First-principles data

compound; symmetry; case; method; remark; result
Ti₂S₃; P6₃/mmc, no. 194; -; r2SCAN meta-GGA; -; formation energy from the elements -1.55 eV per atom
CeTi2O6; C2/m; -; r2SCAN+U; -; magnetization M 0.00 μ_B/atom
SnMg₂GeAs₄(114) surface; I-42m, no. 121; -; r2SCAN+rVV10; -; surface formation energy 0.73 J m⁻²
ReW₄Si₁₀; I4/m, no. 87; -; r2SCAN meta-GGA; -; "shear modulus G 189 GPa; elastic modulus (E) 448 GPa"
V₆Ca₁₀O₂₅; P-6, no. 174; point defect Na_{Ca}; the study of a defect (r2SCAN, against HSE06's band edges, with one trapped carrier's self-interaction removed); -; formation energy of the defect with the Fermi level at mid-gap, under growth conditions that favour it 0.14 eV
TlW₄V₂Ti; I4/mmm, no. 139; -; r2SCAN meta-GGA; -; magnetization M 0.00 μ_B/atom
LaIn₃B₄O₁₂; R-3, no. 148; neutral point defect V_{O}, oxygen chemical potential at its upper limit; HSE06 hybrid DFT; -; formation enthalpy 5.51 eV
Ta7MoN8; P-6; -; r2SCAN meta-GGA; -; magnetization M 0.00 μ_B/atom
VAl₂O₄; P-4m2, no. 115; -; r2SCAN+U; -; bulk modulus 213 GPa
SrCa₂O₄; P4/nmm, no. 129; -; r2SCAN meta-GGA; -; "D_calc 3.94 g cm⁻³; signed distance to the hull of all other phases (positive above) 38 meV per atom; cohesive energy Ec 5.17 eV per atom"
Cu₂O(201) surface; C2/m, no. 12; -; r2SCAN+U; perhaps lowered by a distortion; surface formation energy 0.76 J m⁻²
Ti₂Lu₂O₅Se₂; R3m, no. 160; -; r2SCAN meta-GGA; -; mean atomic volume 15.7 A^3/atom